Calculated properties

| crystal | space group | case | theory | remark | result |
|---|---|---|---|---|---|
| zirconium disilicide | No. 63 | Be diffusion by exchange with a vacancy, on Si's site, paired with a Si vacancy, axes c < a < b | r²SCAN | - | Bader charge of Be in the lowest-energy configuration 0.75 e; μ(Be) in the lowest-energy state 0 μ_B; defect-induced volume change upon relaxation, lowest-energy state -8.6 Å³; shortest Be–Si interatomic distance in the most stable configuration 2.20 Å; shortest Be–Zr interatomic distance in the most stable configuration 2.74 Å |
| an extra Be atom in hydrogenated amorphous silicon nitride (SiN:H) with 20% H | - | charge +2, mean over cells' lowest sites | r²SCAN | the glass is a bond-switching model | q_Bader(Be) 1.72 e; total spin moment M_tot 0.0 μ_B |
| copper | No. 225 | point defect Be_Cu | r²SCAN | - | Be Bader charge 1.27 e; Be magnetic moment 0 μ_B; shortest Be-Cu interatomic distance 2.49 Å |
| wurtzite gallium(III) nitride | - | (Be_Ga–Li_i) defect complex, charge 0, atom: Be with 4 N at 1.70 to 1.97 Å and 1 Li at 2.10 Å, part of the defect | r²SCAN | - | Be Bader charge q (ground state) 1.70 e |